Crystal & Space group & System & Functional & Volume [Å3/atom] \\
\hline
Fe15Pt & #221 & - & MACE-MPA-0 (machine-learned potential) & 12.2 \\
HgSrBaGe & #216 & - & SevenNet-l3i5 (machine-learned potential) & 33.0 \\
Al5Cu2 & #139 & - & r²SCAN & 14.4 \\
MgLa3Ru & Pm-3m & +1% biaxial strain in the (001) plane & AM05 & 33.4 \\
HgScAu & P-62m & - & r²SCAN & 20.0 \\
Pd2V5 & #139 & - & r²SCAN & 13.8 \\
AlCuSiO4 & #82 & - & r²SCAN & 12.0 \\
Sn2Ta2S7Se & #156 & 2 GPa & HSE06+D3(BJ) & 19.4 \\
In2NiCu2Ag3 & #160 & - & PET-OMAD-S (machine-learned potential) & 15.5 \\
PbY2Si & #38 & - & WC & 24.8 \\
K4Na2SbBi & #187 & uniaxial strain ε = -3.6% along [1-100] & revTPSS & 38.7 \\
Ti3SbO2 & #164 & - & MACE-MPA-0 (machine-learned potential) & 12.7 \\